Computed values

| compound | space group | case | functional | remark | result |
|---|---|---|---|---|---|
| Ra₂YOsO₆ | #225 | Ba substituting for Ra (Ba_Ra), substituted fraction x = 1/8 | MS0 | not the ground state; doubtful: it includes the strain energy of another functional's geometry | substitution energy -0.39 eV |
| K2HgGeSe4 | I-42m | I substituting for Se, 1 in 16 | DFT (PBEsol) | - | computed largest energy gap near the Fermi level 0.959 eV; computed HOMO-LUMO energy gap ΔEHL 0.000 eV |
| MgNi₂P₂ | #139 | (100) surface plane, d_slab = 7.6 Å | r2SCAN meta-GGA | - | mean nearest-neighbour distance 2.286 Å; slab thickness between the outermost nuclei 6.012 Å; minimum nearest-neighbour distance 2.155 Å |
| Ni₅Al | #189 | (101̄0) surface plane, d_slab = 7.4 Å | DFT (PBEsol) | - | density of states within about 0.2 eV of the Fermi energy 1.526 states/eV per atom; spin polarization ratio near the Fermi energy -59.57 %; highest spin magnetic moment among all atomic sites 0.417 μ_B |
| SrMn2Sb2 | P-3m1 | Ge substituting for Sb, 1 in 12 | TM | - | computed HOMO-LUMO energy gap ΔEHL 0.000 eV |
| B2 GdAl | - | (110) surface plane, d_slab = 5.1 Å | r2SCAN meta-GGA | - | work function Φ 3.14 eV |
| Sc₅Ti₃N₈ | #166 | - | r2SCAN+SOC | - | density of states within about 0.4 eV of the Fermi energy 0.257 states/eV per atom |
| LuScV₃O₈ | #8 | - | DFT (PBEsol) | doubtful: the cell and its end members may not have kept one structure | alloy formation enthalpy from the C2/m parent compounds Sc₂V₃O₈ and Lu₂V₃O₈ 2.838 meV/atom |
| CuCoSi | #189 | - | r2SCAN meta-GGA | - | density 7.334 g/cc; mean nearest-neighbour distance 2.299 Å; length of lattice vector a 6.083 Å; c-axis length 3.191 Å; mean nearest-neighbour (NN) distance of copper for a coordination number of 15 2.729 Å |
| K₂CdGeO₄ | #82 | (100) surface plane, d_slab = 11.8 Å | r2SCAN+D3(BJ)-ATM | - | conduction band minimum below the vacuum level 3.25 eV |
| dolomite-type BaB₂SnO₆ | - | Pb substituting for Sn (Pb_Sn), substituted fraction x = 1/4 | HSEsol | - | computed largest energy gap near the Fermi level 4.282 eV; computed HOMO-LUMO energy gap ΔEHL 4.282 eV |
| Ti₅MoCo₄ | #123 | - | r2SCAN meta-GGA | - | length of lattice vector a 3.030 Å; c-axis length 14.65 Å |
| Ni₂HfSi | #51 | (001) surface plane, d_slab = 12.1 Å | vdW-DF-cx | - | computed band gap 0.00 eV |
| NbRhPtPd | #119 | - | HSEsol | - | density of states within about 0.4 eV of the Fermi energy 0.454 states/eV per atom |
| NpAl3 | Pm-3m | neutral Al vacancy, 32-atom cell, Al-rich | PET-OMat-S (machine-learned potential) | - | ΔEf 1.81 eV |
| Mg₃CuAl₃Ge₂ | #189 | (101̄0) surface plane, d_slab = 11.6 Å | r2SCAN+D3(BJ) | - | work function Φ 3.86 eV |